Calculated properties

Calculations on the elementary step Mo(PF)* + * → Mo* + PF* on Mo(110) with rev-vdW-DF2 yield a breaking Mo-P bond distance at the TS of 4.17 Å, a TS imaginary mode frequency with a frozen slab (absolute value) of 105 cm^-1, a net atomic Bader charges summed over the adsorbate in the transition state of -0.69 e and a zero-point energy contribution to the forward activation barrier of 0.00 eV. Calculations on gas-phase BH(OH)2 fragmenting into B(OH)2 and atomic hydrogen with r2SCAN-D4//ωB97X-D3(BJ) (remark: not checked against measurements) yield a bond dissociation energy at 0 K of 4.29 eV. Calculations on a freestanding (001)-oriented nonpolar Pbcn Hf0.5Zr0.5O2 thin film with a thickness of 6 cation layers (orientation given in the axes of a 5.0 × 5.7 × 5.2 Å cell, Hf planes alternating with Zr planes, 2 H2O per surface, in-plane cell area 28 Å²) with PBEsol on r2SCAN+rVV10 geometries (remark: not checked against measurements; sensitive to the arrangement of H) yield a magnitude of the vacuum-level offset between the two faces of 0.01 eV. Calculations on Os on the Hf site (Os_Hf) in monoclinic HfO2 (space group No. 14) (spin magnetic moments of 3 and 2 μB in charge states +1 and 0, respectively) with DD-r2SCAN (remark: such values missed their lab check) yield a vertical photoluminescence energy for electron capture at charge +1 of 2.61 eV and a vertical optical ionization energy, electron to the conduction band, initial charge state 0 of 4.36 eV. With rev-vdW-DF2, we obtain for the reaction Ta((CH3)3CN)(N(CH3)2)2(NH2)* → Ta((CH3)3CN)(N(CH3)2)2(NH)* + H* on N-terminated ε-TaN(10-11) (remark: this method missed its lab check) an activation energy from the adsorbed reactant of 0.83 eV. With HSE06-D3//r2SCAN+rVV10, we obtain for SiH4 on the fully Si–H terminated Si(110) surface (not dissociated, surface concentration 0.80E14 cm-2) (remark: not checked against measurements) an adsorption energy (negative if bound) of -0.21 eV. With r2SCAN+rVV10, we obtain for Y:ZrO2 in the antipolar Pbca phase, 6.25 cation% Y, with compensating V_O on 1.56% of O sites (film constrained in plane to the (001) net of the polar phase, biaxially strained by +3%, own lowest-energy orientation, alloy modeled by one Zr30Y2O63 SQS) an effective coordination number of yttrium of 6.4, an average bond length l_av of Y of 2.282 Å, an effective coordination number of zirconium of 6.7, an average bond length l_av of Zr of 2.166 Å, an effective coordination number of oxygen of 3.4 and an average bond length l_av of O of 2.168 Å. Calculations on the vacancy-F pair (V_O–F_O) in monoclinic ZrO2 (charge 0, spin 1/2, on the O site with 4 Zr at a mean 2.21 Å and the O site with 3 Zr at a mean 2.09 Å, about C1 symmetry, nucleus: Zr with 7 O at 2.04 to 2.29 Å, 5.81 Å from the atom with the most spin) with r2SCAN on HSE06 geometries yield a net unpaired spin inside the atomic Voronoi polyhedron of 0.010 electrons. Calculations on gaseous RuH2(PF3)4 (partial pressure 10 Pa in 100 Pa of N2) with unimolecular rate theory on r2SCAN-D4//PBE0-D3(BJ) (remark: the same calculation in ωB97M-V missed its lab check on main-group rates) yield a log10 of the upper-bound overall first-order rate of one-step unimolecular decomposition in s⁻¹ at 100 °C of -4.9, a log10 of the upper-bound overall first-order rate of one-step unimolecular decomposition in s⁻¹ at 200 °C of -0.4, a log10 of the upper-bound overall first-order rate of one-step unimolecular decomposition in s⁻¹ at 300 °C of 2.6, a log10 of the upper-bound overall first-order rate of one-step unimolecular decomposition in s⁻¹ at 400 °C of 4.7 and a temperature at which the upper bound on the total single-step unimolecular decomposition rate constant reaches 0.01 s⁻¹ of 160 °C. With transition-state theory on RPBE, we obtain for a single W adatom on one layer of pseudomorphic Pt on Ru(0001) (remark: not checked against measurements; the added element's arrangement is assumed; the prefactor is assumed, and may be tenfold off) a per-path rate constant for hopping in the lowest-barrier direction at 25 °C of 7.2e+06 s⁻¹, a per-path rate constant for hopping in the lowest-barrier direction at 100 °C of 1.4e+08 s⁻¹, a per-path rate constant for hopping in the lowest-barrier direction at 250 °C of 4.5e+09 s⁻¹ and a per-path rate constant for hopping in the lowest-barrier direction at 400 °C of 3.3e+10 s⁻¹. With LAK on r2SCAN geometries, we obtain for a Ga atom (bonded to 4 O; 3.85 Å from the defect) at an O vacancy holding one H (charge +1; as H on metal; the missing O was bonded to 1 In, 1 Ga and 1 Zn; nearest metals Zn at 1.9 Å, In at 2.2 Å, Zn at 2.7 Å, Ga at 2.9 Å and In at 3.2 Å) in low-density amorphous structure of InGaZnO4 at 5.24 grams per cubic centimetre (remark: such values missed their lab check; a learned potential made the glass; the sign means little, as η is near 1) a quadrupole interaction constant C_Q of the ⁷¹Ga nucleus of 17.2 MHz. With harmonic transition-state theory on r2SCAN+rVV10//rev-vdW-DF2, we obtain for the reaction IrCp(CO)2* + O* → IrCp(CO)* + CO2* on Ir(211) (remark: the same calculation in rev-vdW-DF2 missed its lab check on barriers; a lower path, on which other bonds change too, may exist; only an estimate, as no saddle converged) a log10 k_b (s⁻¹ per site, unit coverages) at 300 °C of 0.4.